DFT (PBE) gives a free-standing 2D crystal of Mo₂W₂Se₃STe₄ (+0.5% biaxial strain in its plane) (remark: doubtful) a harmonic average of the effective mass of holes over crystal directions of 3.429 m₀.
DFT-LDA gives SnGe3O8 (space group C2/m) (-0.5% uniaxial strain along [001]) a harmonic average of the effective mass of holes over crystal directions of 1.289 m₀, a total energy per atom referenced to zero strain of 0.145 meV/atom and a σ_uniaxial (tensile > 0) of -0.847 GPa.
vdW-DF-C09 gives BaSnP2O8 (space group C2/m) (-3% uniaxial strain along [010]) (remark: doubtful) a harmonic average of the effective mass of holes over crystal directions of 1.868 m₀.
DFT (PBE) gives AlTaO4 (space group C2/m) (-1% biaxial strain in the (001) plane) a harmonic average of the effective mass of holes over crystal directions of 2.586 m₀.
DFT (r2SCAN) predicts that a free-standing 2D crystal of Sb₂AsPO₈ (remark: doubtful) has a harmonic average of the effective mass of holes over crystal directions of 0.876 m₀.
DFT (r2SCAN) gives β-Si3N4 (space group P63/m) a harmonic average of the effective mass of holes over crystal directions of 1.013 m₀.
DFT (PBE) predicts that Al₂PAs (space group #160) has a harmonic average of the effective mass of holes over crystal directions of 0.285 m₀.
DFT (PBE) gives Na₃HF₂ (space group #12) (remark: doubtful) a harmonic average of the effective mass of holes over crystal directions of 3.152 m₀.
DFT (PBEsol) predicts that Sn₂F₃I (space group #63) (+1% uniaxial strain along [100], other dimensions held) has a harmonic average of the effective mass of holes over crystal directions of 0.592 m₀, a total energy per atom referenced to zero strain of 0.315 meV/atom and a σ_uniaxial (tensile > 0) of 0.711 GPa.
DFT (PBEsol) predicts that Al₄GaP₄As (space group #160) (at 4 GPa) has a harmonic average of the effective mass of holes over crystal directions of 0.334 m₀.
DFT-LDA gives HgZn3Se4 (space group Cm) (on the lattice of HgZn3S4) (remark: doubtful: the cells may differ in a second way, such as a distortion that only some of them made, so their differences needn't come from the stated change) a harmonic average of the effective mass of holes over crystal directions of 0.468 m₀.
DFT (PBE) gives CaMnO₃ (calcium manganese oxide) (space group #148) a harmonic average of the effective mass of holes over crystal directions of 3.622 m₀ and a max. atomic spin moment ms of 2.373 Bohr magnetons. Experimentally, CaMnO3 (orthorhombic perovskite, Pnma) has an ordered moment of 2.75 μB (for Mn).
PBE+D3(BJ) predicts that NaHP₂O₆ (space group #155) has a harmonic average of the effective mass of holes over crystal directions of 2.254 m₀.
DFT (PBE) predicts that Zn₃CdSe₃Te (space group #25) (+1.8% shear strain between [010] and [100]) has a harmonic average of the effective mass of holes over crystal directions of 0.193 m₀, a total energy per atom referenced to zero strain of 0.377 meV/atom and a shear stress τ of 0.255 GPa.
r2SCAN+rVV10 predicts that Ga3AlN4 (space group Cm) has a harmonic average of the effective mass of holes over crystal directions of 0.516 m₀.
DFT (PBE) gives SnCaSe₂ (space group #166) (+2.25% biaxial strain in the (11-20) plane) a harmonic average of the effective mass of holes over crystal directions of 0.289 m₀, a total energy per atom referenced to zero strain of 7.611 meV/atom and a mean in-plane normal stress in the tension-positive convention of 1.940 GPa.
DFT (r2SCAN) predicts that Al₃In₃PAs₅ (space group #156) (+3% biaxial strain in the (0001) plane) has a harmonic average of the effective mass of holes over crystal directions of 0.185 m₀.
DFT-LDA predicts that AlGa₂ScO₆ (space group #148) (R-3 order with 100% unlike pairs) (remark: doubtful) has a harmonic average of the effective mass of holes over crystal directions of 1.951 m₀.
DFT (r2SCAN) gives TiHfPb₂O₆ (space group #123) a harmonic average of the effective mass of holes over crystal directions of 0.480 m₀.
DFT (PBE) gives Al₂B₃N₄P (space group #44) (+2.25% shear strain between [001] and [100]) (remark: doubtful) a harmonic average of the effective mass of holes over crystal directions of 0.418 m₀.
AM05 predicts that Zn₄TeSSe₂ (space group #6) has a harmonic average of the effective mass of holes over crystal directions of 0.258 m₀.
DFT (r2SCAN) predicts that GeZrO₄ (space group #7) (remark: doubtful) has a harmonic average of the effective mass of holes over crystal directions of 3.443 m₀.
rev-vdW-DF2+U gives SrAl2SnO6 (space group R32) (remark: doubtful) a harmonic average of the effective mass of holes over crystal directions of 2.333 m₀.
revPBE+D3(BJ) predicts that NaRbO (space group #129) has a harmonic average of the effective mass of holes over crystal directions of 2.881 m₀.